DFT results

WF<sub>6</sub>/a-SiO<sub>2</sub> (dried surface, strained exposed Si, 1.4 free OH nm⁻²), coverage 0.69 per nm², reacted: split into WF5 (on O) and F (on Si), 1 W-F bond opened; rev-vdW-DF2//r2SCAN+rVV10 (remark: the same calculation in r2SCAN+rVV10 missed its lab check; one small patch, and a learned potential made the glass; the surface is metastable, as it has a lower form; other products may be lower); ΔE<sub>ads</sub>, reactive, from the gas phase (exothermic < 0) -3.15 eV
bare Ru(0001), reaction Ru(tmm)(CO)3 → C7H5O3Ru* + H* (by C-H scission; Ru(tmm)(CO)3 = tricarbonyl(trimethylenemethane)ruthenium) at a full inhibitor layer of ethanol (bound by EtOH → C2H5O* + ½ H2; 5.7 per nm²), less one molecule per cell,, 1.57 nm² cell, gas at 10 Pa; transition-state theory on optB88-vdW//r2SCAN+rVV10 (remark: not checked against measurements; the inhibitors move aside, over an unknown barrier; with estimated vibrations); common logarithm of the forward reaction rate coefficient (per second, from the adsorbed state) at 250 °C 4.9
baddeleyite-type hafnium oxide, substitutional cobalt on the hafnium site (CoHf), total magnetic moment 4 μB for q = -1 and 3 μB for q = -2; DFT-HSE06 (remark: such values missed their lab check); emission FWHM at 0 K for electron capture in charge state -1 0.55 eV
amorphous InGaZnO4 (cooled at 3 K/ps), O atom (bonded to 2 In and 1 Zn; 2.28 Å from the defect) at an O vacancy holding two H (charge +2; as one H on metal and a hydroxyl; the missing O was bonded to 2 In and 1 Ga; nearest metals Ga at 1.9 Å, In at 2.0 Å, In at 2.3 Å, Ga at 3.3 Å and Zn at 3.6 Å); LAK on r2SCAN geometries (remark: such values missed their lab check; a learned potential made the glass); ¹⁷O QCC (C_Q) 3.76 MHz